At the r²SCAN+rVV10 level, Li2PdO2 (001) [Immm] grown on BaO (100) [Fm-3m] shows an interfacial work of separation of 1.26 J/m2, a shortest interatomic distance across the interface of 1.91 angstrom and an interfacial dipole of 1.00 eV.

At the r²SCAN+rVV10 level, Rh (111)/MnP-structured IrSi (011) (remark: this method failed its lab check) shows an interfacial work of separation of 4.08 J/m2, a work of adhesion (capped at twice the metal surface energy) of 4.08 J/m2 and an angle of contact of 58 °.

According to r²SCAN+rVV10, Ge4As2Te7 (0001) [R-3m] grown on BaPdS2 (110) [Cmcm] has an interfacial work of separation of 0.35 J/m2 and a shortest interatomic distance across the interface of 3.40 angstrom.

According to r²SCAN+rVV10, As2Te3 (001) [C2/m] grown on PdS2 (001) [Pbca] has an interfacial work of separation of 0.35 J/m2, a shortest interatomic distance across the interface of 3.07 angstrom and an interfacial dipole of -0.08 eV.

At the r²SCAN+rVV10 level, Fm-3m HfO2(111) on R-3m KDyS2(0001) shows an interfacial work of separation of 0.21 J/m2, a shortest interatomic distance across the interface of 2.87 angstrom and an interfacial dipole of 0.83 eV.

According to r²SCAN+rVV10, CuMnAs (001) [P4/nmm] grown on TiAlN2 (001) [P4/mmm] [rock salt (100)] has an interfacial work of separation of 2.45 J/m2, a shortest interatomic distance across the interface of 2.39 angstrom and a contact potential of 2.30 eV.

According to r²SCAN+rVV10, P63/mmc Ti2AlN(0001) on Cmce LaOS(111) (remark: this method failed a lab check: work of separation) has an interfacial work of separation of 1.59 J/m2.

According to r²SCAN+rVV10, ScSi (010) [Cmcm] grown on CdTe (110) [F-43m] (remark: this method failed a lab check: work of separation) has an interfacial work of separation of 0.86 J/m2.

At the r²SCAN+rVV10 level, I4/mmm SrO2(001) on F-43m BN(110) shows an interfacial work of separation of 0.41 J/m2, a shortest interatomic distance across the interface of 2.58 angstrom and an interfacial dipole of -0.11 eV.

According to r²SCAN+rVV10, CdCN2 (01-12) [R-3m] grown on SrS (100) [Fm-3m] has an interfacial work of separation of 0.55 J/m2, a shortest interatomic distance across the interface of 2.63 angstrom and an interfacial dipole of 0.28 eV.

At the r²SCAN+rVV10 level, Mo2B (001) [I4/mcm] grown on PrPt2 (100) [Fd-3m] shows an interfacial work of separation of 3.90 J/m2, a shortest interatomic distance across the interface of 2.64 angstrom and a contact potential of 0.76 eV.

At the r²SCAN+rVV10 level, CdSe (11-20) [P63mc] grown on MgAl2Se4 (0001) [R-3m] shows an interfacial work of separation of 0.19 J/m2, a shortest interatomic distance across the interface of 3.64 angstrom and an interfacial dipole of 0.22 eV.

At the r²SCAN+rVV10 level, Pca21 CoAsS(010) on Pm-3m SrTiO3(100) shows an interfacial work of separation of 0.81 J/m2, a shortest interatomic distance across the interface of 2.63 angstrom and an interfacial dipole of -0.49 eV.

According to r²SCAN+rVV10, MnS (100) [Fm-3m] grown on ZnSiN2 (010) [Pna21] has an interfacial work of separation of 2.05 J/m2, a shortest interatomic distance across the interface of 2.05 angstrom and an interfacial dipole of -0.81 eV.

According to r²SCAN+rVV10, I4122 CdAs2(110) on C2/c SrAl4O7(100) has an interfacial work of separation of 0.69 J/m2, a shortest interatomic distance across the interface of 2.23 angstrom and an interfacial dipole of 2.19 eV.

According to r²SCAN+rVV10, SrS2 (112) [I4/mcm] grown on MoS2 (0001) [P63/mmc] has an interfacial work of separation of 0.43 J/m2, a shortest interatomic distance across the interface of 2.95 angstrom and an interfacial dipole of -0.58 eV.

According to r²SCAN+rVV10, Pt (111) [Fm-3m] grown on ScPd3 (111) [Pm-3m] has an interfacial work of separation of 4.26 J/m2, a shortest interatomic distance across the interface of 2.77 angstrom and a contact potential of 1.32 eV.

At the r²SCAN+rVV10 level, LiTaO3 (11-20) [R3c] grown on LaAlO3 (11-20) [R-3c] shows an interfacial work of separation of 3.18 J/m2, a shortest interatomic distance across the interface of 1.91 angstrom and an interfacial dipole of 0.14 eV.

At the r²SCAN+rVV10 level, Sr3SnO (110) [Pm-3m] grown on HfTe2 (0001) [P-3m1] shows an interfacial work of separation of 0.86 J/m2, a shortest interatomic distance across the interface of 3.17 angstrom and a contact potential of -2.96 eV.

According to r²SCAN+rVV10, W2C (101) [Pbcn] grown on YSF (0001) [P63/mmc] (remark: this method failed a lab check: work of separation) has an interfacial work of separation of 1.24 J/m2.

According to r²SCAN+rVV10, TbTe (100) [Fm-3m] grown on ThP (100) [Fm-3m] has an interfacial work of separation of 0.78 J/m2, a shortest interatomic distance across the interface of 2.81 angstrom and a contact potential of 0.37 eV.

At the r²SCAN+rVV10 level, Zn2SnO4 (101) [Imma] [spinel (111)] grown on MoS2 (0001) [P63/mmc] shows an interfacial work of separation of 0.45 J/m2, a shortest interatomic distance across the interface of 2.49 angstrom and an interfacial dipole of 1.88 eV.

According to r²SCAN+rVV10, Cr (100) [Im-3m] grown on TiAlN2 (001) [P4/mmm] [rock salt (100)] has an interfacial work of separation of 4.86 J/m2, a shortest interatomic distance across the interface of 2.05 angstrom and a contact potential of 2.17 eV.

At the r²SCAN+rVV10 level, HfSi (110) [Pnma] grown on AgAuF4 (110) [I4/mcm] (remark: this method failed a lab check: work of separation) shows an interfacial work of separation of 4.18 J/m2.